crystal & space group & theory & remark & maximum zone-center phonon frequency (no LO-TO splitting) [cm^-1] \\
\hline
Bi2AsSe & R-3m & PBEsol & without LO-TO splitting & 145 \\
K$_{2}$VBr$_{6}$ & Fm$\bar{3}$m & PBEsol & without LO-TO splitting & 250 \\